Calculated properties

At the DD-RSH-CAM level, CsRbI2O6 in Pm, #6 shows a calculated Eg^dir of 5.898 eV and a 50th-percentile optical transition energy of 11.74 eV.

According to MACE-MPA-0 (machine-learned potential), Fe2Ir in Cmcm, #63 (remark: not the ground state) has a G_Hill of 59.59 GPa, an isotropic Young's modulus in the Voigt–Reuss–Hill (VRH) scheme of 153.8 GPa, a Poisson's ratio from the Hill-averaged bulk and shear moduli of 0.290, a polycrystalline longitudinal sound velocity of 3.925 km s⁻¹, a polycrystalline transverse sound velocity of 2.134 km s⁻¹ and a Debye temperature ΘD from the average sound velocity of 302.6 K.